With PBE, we obtain for ordered Cs1.5K0.5AgBi (space group Pm, #6) a mean distance from K to its 15 nearest neighbours of 4.274 Å and a mean distance from Cs to its 15 nearest neighbours of 4.253 Å.